First-principles data

Calculations on Cr substituting for Al (Cr_Al) in wurtzite AlN (space group P63mc) (charge +1, 2 unpaired electrons, no free-carrier scattering, 1e20 defects/cm³, averaged over directions) with r²SCAN + T-matrix and Boltzmann transport (remark: this method missed its lab check on dopants that give free carriers; the defect's scattering is probably a little low; leaves out scattering by the defect's spin or reorientation) yield a lattice thermal conductivity at room temperature with defect scattering from force-constant changes only of 290 W/m-K.
With HSE06 (partly with r²SCAN force constants) + T-matrix and Boltzmann transport, we obtain for W at a substitutional site (W_Si) in diamond cubic Si (space group Fd-3m) (neutral, 2 unpaired electrons, 1e20 defects/cm³) (remark: the same calculation in r2SCAN missed its lab check; leaves out scattering by the defect's spin or reorientation; from a small supercell, whose images affect the defect strongly) a k_L (T = 300 K, boundary scattering length 20 nm) of 12.8 W/m-K, a k_L (T = 300 K, boundary scattering length 100 nm) of 23.2 W/m-K and a k_L (T = 300 K, boundary scattering length 1000 nm) of 32.7 W/m-K.
With PBEsol (partly with r²SCAN force constants) + T-matrix and Boltzmann transport, we obtain for B substituting for Be (B_Be) in wurtzite BeO (charge -1, B relaxed off the site, no free-carrier scattering, averaged over directions) (remark: the same calculation in r2SCAN missed its lab check on dopants that give free carriers; the defect's scattering is probably a little low) a lattice thermal conductivity at room temperature for a defect concentration of 1 × 10¹⁷ cm⁻³ of 370 W/m-K, a lattice thermal conductivity (LTC) with 1 × 10^18 defects/cm^3 at room temperature of 363 W/m-K, a lattice thermal conductivity at room temperature for a defect concentration of 1 × 10¹⁹ cm⁻³ of 307 W/m-K, a k_ph (300 K, defect conc. 1e20 cm⁻³) of 146 W/m-K and a κ_ph (T = 300 K, n_def = 1 × 10²¹ cm⁻³) of 43.3 W/m-K.
With PBEsol (partly with r²SCAN force constants) + T-matrix and Boltzmann transport, we obtain for Hf substituting for C (Hf_C) in 3C-CSi (space group F-43m) (neutral, Hf relaxed off the site, like an interstitial beside a vacancy) (remark: the same calculation in r2SCAN missed its lab check; may not be converged in the phonon mesh; from a small supercell, whose images affect the defect strongly) a lattice thermal conductivity at room temperature for a defect concentration of 1 × 10¹⁷ cm⁻³ of 478 W/m-K, a lattice thermal conductivity (LTC) with 1 × 10^18 defects/cm^3 at room temperature of 447 W/m-K, a lattice thermal conductivity at room temperature for a defect concentration of 1 × 10¹⁹ cm⁻³ of 311 W/m-K and a k_ph (300 K, defect conc. 1e20 cm⁻³) of 113 W/m-K.